At the PBEsol ΔSCF on r2SCAN+rVV10 geometries level, a surface O atom (bonded to 3 Hf, and to Sn of the adsorbate; 0.4 Å below the adsorbate-free surface's top heavy atom) beside intact adsorbed Sn(NMe2)4 on clean monoclinic HfO2(-111) surface (at a coverage of 0.76/nm²) (remark: its lab check passed, but had no case like this) shows a core-level O 1s binding energy (from the vacuum level of the adsorbate-free surface, calibrated to one measured line) of 535.35 eV and a core-level O 1s binding-energy shift (relative to the substrate's own line) of -0.30 eV.